At the DFT (PBEsol) level, Ce-doped polar orthorhombic HfO2 (Pca2₁) with Ce on 18.8% of cation sites (zero stress, single Hf26Ce6O64 SQS, single domain, axis 1 ∥ long axis, axis 3 ∥ P (fluorite reference)) (remark: not checked against measurements) shows a piezoelectric modulus d33 of -2.4 pm/V, a piezoelectric modulus d31 of -1.5 pm/V, a piezoelectric modulus d32 of -1.7 pm/V, a piezoelectric modulus d15 of -1.1 pm/V, a piezoelectric modulus d24 of 8.8 pm/V and an effective d33,f of a film clamped by its substrate, along c of -3.51 pm/V.
According to PBE0-D3(BJ) on r2SCAN+rVV10 geometries, one HCl molecule in amorphous SiO2 network (most favorable site in one cell, center to nearest glass atom 3.21 Å before insertion, shortest contact after insertion 2.01 Å for H–O) (remark: not checked against measurements; a learned potential made the glass) has a solution energy (relative to the free gas, negative if bound) of -0.45 eV.
At the hybrid DFT (HSE06) level, the Mg_{In} defect in bixbyite indium sesquioxide (Ia-3) (In(C2) site, q = -1) shows an interatomic separation r(Mg-O) for the 2 O atoms closest to Mg of 2.10 Å, a longitudinal force constant ΦL(Mg–O) for the 2 O atoms nearest to Mg of 1.7 eV/Å², a magnesium–oxygen separation for the 3rd to 6th closest neighbouring oxygen atoms of 2.20 Å and a Mg–O bond-stretching force constant k (3rd–6th closest O atoms) of 0.0 eV/Å².
At the r2SCAN+rVV10 level, the reaction Si-N + HCl → Si-Cl + H-N of one molecule with one Si-N bond in amorphous SiOCN with 11% H (modelled as Si40O40N18C10H14) (at one 1.72 Å bond picked as typical, with the attacked Si bonded to 2 O and 2 N, and the leaving N to 3 Si at angles of 122° and 127° to the bond, before the molecule comes) (remark: the glass is a bond-switching model) shows a Bader atomic charge Q of the attacked silicon centre of 3.18 e and an atoms-in-molecules (AIM) net charge of the leaving nitrogen of -2.30 e.
According to transition-state theory on r2SCAN+rVV10, methoxo(methyl)bis(methylcyclopentadienyl)hafnium adsorbed on a full inhibitor layer of acetylacetone (enol) (bound by Hacac → C5H7O2* + ½ H2; 2.7 per nm²), less one molecule per cell, on bare Cu(111) slab (surface cell area 1.48 nm²) (remark: not checked against measurements; with estimated vibrations) has a molecular desorption activation energy from the local Arrhenius slope at 250 °C of 1.09 eV, a base-10 logarithm of the Arrhenius A factor for non-dissociative desorption in s⁻¹ at 250 °C of 18.8, a common logarithm of k_des in s⁻¹ for the molecularly adsorbed species leaving intact at 150 °C of 5.8, a common logarithm of k_des in s⁻¹ for the molecularly adsorbed species leaving intact at 250 °C of 8.3 and a common logarithm of k_des in s⁻¹ for the molecularly adsorbed species leaving intact at 350 °C of 10.0.
At the PBEsol on r2SCAN+rVV10 geometries level, Sr-site-substituted SrTiO3 in the perovskite structure (6 Ba per 8 f.u.) (unstressed Cm phase, single quasi-random configuration, pseudocubic frame with a ≤ b ≤ c) (remark: not checked against measurements) shows a mean Born effective charge Z*aa of Ba of 2.79 e, a mean Born charge of barium in the b direction of 2.78 e, a mean Z*cc(Ba) of 2.78 e, a mean Born effective charge Z*aa of Sr of 2.57 e, a mean Born charge of strontium in the b direction of 2.61 e and a mean Z*cc(Sr) of 2.61 e.
According to DFT (r2SCAN), cerium-doped ZrO2, monoclinic P21/c polymorph, 6.25% cation-site doping (polar-phase (001) in-plane lattice, ε∥ = 0%, this phase in its lowest-energy epitaxial orientation, single quasirandom Zr30Ce2O64 supercell) (remark: not checked against measurements) has a ΔE relative to the polar Pca2_1 film of -29.8 meV per formula unit.
According to scalar-relativistic MP2, a pair of neutral Na and Cu atoms in vacuum (lowest state found, impact parameter b = 0, vs. Ecm) (remark: not checked against measurements; less sure, as one determinant describes the pair poorly) has a minimum interatomic separation R_min in a collision at 30 eV of 1.103 Å.
According to ωB97M-V//ωB97X-D3(BJ), gaseous CFClI (name: chlorofluoroiodomethyl radical) has a C 2p contribution to the orbital from which the electron is removed in vertical ionisation of 43 %, an I 5p contribution to the orbital from which the electron is removed in vertical ionisation of 21 %, a Cl 3p contribution to the orbital from which the electron is removed in vertical ionisation of 15 %, a F 2p contribution to the orbital from which the electron is removed in vertical ionisation of 9 %, a C 2s contribution to the orbital from which the electron is removed in vertical ionisation of 7 % and a residual weight of the vertically ionized orbital after projecting out the occupied free-atom shells of 4 %.
According to DFT (PBEsol), an isolated Mo adatom on Ta(110) with 25% Co in the top layer (remark: the same calculation in r2SCAN+rVV10 missed its lab check on metal adatoms; the adatom is metastable, as it's lower once it enters or rearranges the surface; the added element's arrangement is assumed) has an energy of adsorption from the free atom (negative for stable adsorption) of -6.211 eV.
According to binary-encounter-Bethe (BEB) theory on Hartree-Fock orbitals with an ωB97M-V threshold, gaseous AlEtCl2 (name: dichloro(ethyl)aluminium) (remark: not checked against measurements) has a maximum of the total ionization cross section σ_ion(E) for electron collisions of 14.1 Å² and an energy of the electron-impact ionisation cross-section maximum of 70 eV.
At the ωB97M-V//PBE0-D3(BJ) level, gaseous SiCl3 shows a spin multiplicity of the lowest-energy spin state of 2.